DFT results

MnCr$_{2}$Se$_{4}$ (C2/m); r2SCAN; K/μ 1.72; longitudinal sound velocity v$_{L}$ 4.48 km/s; shear wave velocity 2.56 km/s; average acoustic velocity 2.85 km/s; Debye temperature 310 K; theoretical minimum κ$_{L}$ 0.71 W/m-K
Sc$_{4}$Ir$_{3}$Pt (P4/mmm); r2SCAN (remark: metallic, and in good metals electrons carry most of the heat); K/μ 2.46; longitudinal sound velocity v$_{L}$ 4.76 km/s; shear wave velocity 2.44 km/s; average acoustic velocity 2.74 km/s; Debye temperature 318 K; theoretical minimum κ$_{L}$ 0.82 W/m-K
YPd$_{2}$Zn$_{3}$ (P6/mmm); r2SCAN (remark: metallic, and in good metals electrons carry most of the heat); K/μ 2.53; longitudinal sound velocity v$_{L}$ 4.69 km/s; shear wave velocity 2.39 km/s; average acoustic velocity 2.68 km/s; Debye temperature 311 K; theoretical minimum κ$_{L}$ 0.80 W/m-K
TiZn$_{4}$ (Imma); r2SCAN (remark: metallic, and in good metals electrons carry most of the heat); K/μ 2.18; longitudinal sound velocity v$_{L}$ 4.95 km/s; shear wave velocity 2.64 km/s; average acoustic velocity 2.95 km/s; Debye temperature 360 K; theoretical minimum κ$_{L}$ 0.95 W/m-K
MnV$_{2}$Te$_{6}$ (C2/m); r2SCAN+rVV10 (remark: metallic, and in good metals electrons carry most of the heat); K/μ 2.00; longitudinal sound velocity v$_{L}$ 2.99 km/s; shear wave velocity 1.64 km/s; average acoustic velocity 1.83 km/s; Debye temperature 183 K; theoretical minimum κ$_{L}$ 0.40 W/m-K
Li$_{6}$Zr$_{6}$HCl$_{18}$ (P1); r2SCAN; K/μ 1.70; longitudinal sound velocity v$_{L}$ 3.72 km/s; shear wave velocity 2.13 km/s; average acoustic velocity 2.37 km/s; Debye temperature 255 K; theoretical minimum κ$_{L}$ 0.58 W/m-K
Ni$_{9}$GaAl$_{2}$ (P4/mmm); r2SCAN (remark: metallic, and in good metals electrons carry most of the heat); K/μ 2.07; longitudinal sound velocity v$_{L}$ 6.38 km/s; shear wave velocity 3.46 km/s; average acoustic velocity 3.86 km/s; Debye temperature 517 K; theoretical minimum κ$_{L}$ 1.5 W/m-K
Ca$_{4}$PdAg (P4/mcc); r2SCAN (remark: metallic, and in good metals electrons carry most of the heat); K/μ 2.27; longitudinal sound velocity v$_{L}$ 3.88 km/s; shear wave velocity 2.04 km/s; average acoustic velocity 2.28 km/s; Debye temperature 220 K; theoretical minimum κ$_{L}$ 0.47 W/m-K
tricobalt tetrasulfide (Fd$\bar{3}$m); r2SCAN; K/μ 1.65; longitudinal sound velocity v$_{L}$ 6.34 km/s; shear wave velocity 3.67 km/s; average acoustic velocity 4.08 km/s; Debye temperature 491 K; theoretical minimum κ$_{L}$ 1.2 W/m-K
BeGeAsP (Cc); r2SCAN; K/μ 1.30; longitudinal sound velocity v$_{L}$ 6.36 km/s; shear wave velocity 3.92 km/s; average acoustic velocity 4.33 km/s; Debye temperature 486 K; theoretical minimum κ$_{L}$ 1.1 W/m-K
Sr$_{6}$Pt$_{2}$Au (P$\bar{3}$1m); r2SCAN (remark: metallic, and in good metals electrons carry most of the heat); K/μ 2.24; longitudinal sound velocity v$_{L}$ 2.90 km/s; shear wave velocity 1.53 km/s; average acoustic velocity 1.71 km/s; Debye temperature 151 K; theoretical minimum κ$_{L}$ 0.29 W/m-K
CeIrAl (Pnma); r2SCAN (remark: metallic, and in good metals electrons carry most of the heat); K/μ 3.02; longitudinal sound velocity v$_{L}$ 4.10 km/s; shear wave velocity 1.96 km/s; average acoustic velocity 2.21 km/s; Debye temperature 244 K; theoretical minimum κ$_{L}$ 0.61 W/m-K